an independent-particle absorption spectrum (r2SCAN, shifted to HSE06's gap) gives Pa2Pb2O7 (space group Cmmm, no. 65) (gap: HSE06, wavelength: 589, thickness: 500) a calculated height of the onset of absorption above the band gap of 0.89 eV, a refractive index at 589 nm of 2.35 and a birefringence at 589 nm of 0.153.